At the r²SCAN level, diffusion of the interstitial B in bulk NiAl (remark: this method missed its lab check) shows a migration energy (Em) of 0.26 eV.